Calculations on Hf4Te3SH4Br4 (space group R3m) with r²SCAN+rVV10 (remark: doubtful: it includes the strain energy of another functional's geometry) yield a formation energy referenced to the R3m phases of HfSHBr and HfTeHBr of 2.308 meV atom⁻¹.
With rev-vdW-DF2, we obtain for Hf4TeS3H4Br4 (space group R3m) a formation energy referenced to the R3m phases of HfSHBr and HfTeHBr of 5.106 meV atom⁻¹.